First-principles data

Within DFT (PBE), the (100) surface of Al2GaAs3 (space group I-4m2) (10.0 Å film) is found to have a theoretical Eg^dir of 1.293 eV.
A two-dimensional (2D) nanosheet of In2SeS (space group #12) (2 layers) was studied in LAK, where its theoretical Eg^dir equals 2.242 eV.
The (100) facet of In2GaNAs2 (space group #44) (7.7 Å film) was studied in PBE+D4, where its theoretical Eg^dir equals 0.816 eV.
Within HSEsol, GeSi2 (space group #156) is found to have a theoretical Eg^dir of 1.909 eV.